DFT results

Ti_N in the outermost plane of the TiN(100) surface, off-site relaxation of Ti by rev-vdW-DF2 (remark: magnetic, but relaxed without spin; metastable, as the impurity lies lower away from the site) => Ti height above the topmost atoms of the clean surface 1.35 Å, off-site relaxation distance of titanium 1.35 Å, nearest Ti–Ti distance for the Ti atom 2.68 Å, atoms-in-molecules (AIM) charge of titanium -0.12 e, maximum host-atom displacement 0.13 Å